Compound	Symmetry	Case	Theory	Remark	Result
Ir_2 cluster adsorbed on the α-cristobalite SiO2(101) surface at a coverage of 4.9 single silanols/nm²	-	minimum-energy surface-parallel geometry	r2SCAN+rVV10	the flat form isn't level	shortest Ir-Ir distance in the cluster 2.24 Å; shortest bond length to surface H 2.18 Å; cluster charge by Bader (QTAIM) partitioning 0.04 e; sum of the Hirshfeld spin moments of the cluster atoms 3.9 μB; E_adh, frozen free-cluster reference (positive = bound) 1.37 eV
InGaZnO4 (amorphous)	-	O atom (bonded to 1 Ga and 3 Zn; 2.85 Å from the defect) at an O vacancy (charge +2; the missing O was bonded to 3 In and 1 Ga; nearest metals In at 2.2 Å, Ga at 2.4 Å, In at 2.4 Å, In at 2.6 Å and Ga at 3.4 Å)	r2SCAN	not checked against measurements; a learned potential made the glass; without the cell's charged background, about 0.2 eV higher per unit of positive charge; with the core hole its sign may differ	O 1s binding energy shift in the initial-state approximation, relative to the O mean in the pristine film 0.45 eV; change in the atom's initial-state O 1s binding energy on introducing the defect -0.01 eV
Ru	P63/mmc	Sb on Ru's site at the I2 stacking fault on (0001)	r2SCAN	this method missed its lab check; the reference site may not be converged	change in fault energy per 1% of sites, estimated for a dilute random solid solution -46.7 mJ/m²
clean (100) surface of silicon with p(2×2) ordering of buckled dimers	-	Cl atom (bonded to Si of the surface) of reacted SiCl4 (split into Cl3Si (on Si) and Cl (on Si)), 0.85 nm⁻² coverage	r2SCAN+rVV10	other products may be lower	distance from adsorbate Cl to the bonded surface Si atom 2.08 Å; vertical position with respect to the top non-H surface atom prior to adsorption 1.6 Å
amorphous HfO2 surface bearing 6.7 OH groups per nm²	-	reaction O-H* + HfCl4 → O-HfCl3* + HCl at a full inhibitor layer of butylamine (bound by BuNH2 + OH* → C4H10N* + H2O; 4.2 per nm²), 1.19 nm² periodic slab model	ωB97M-V//r2SCAN+rVV10	not checked against measurements; from a constrained structure, not a true saddle; one patch of a glass that a learned potential made; the top may be a constrained point on the way into the layer	TS energy relative to separated reactants -0.51 eV; transition-state destabilization by the inhibitor (positive if raised), inhibited minus uninhibited surface at their respective best sites 1.10 eV